First-principles data

| Compound | Case | Method | Remark | Adsorption energy before reaction (negative if bound) [eV] | Reaction energy (from the separated reactants to the product) [eV] |
|---|---|---|---|---|---|
| bare rutile TiO2(110) | etch step CF4(g) → CF3 (on 1 O and 1 Ti) + F (on 1 Ti) (CF4 breaking its C-F bond), 1.15 nm² cell | RPBE//r²SCAN+rVV10 | not checked against measurements; sensitive to the slab's thickness | 0.29 | -0.67 |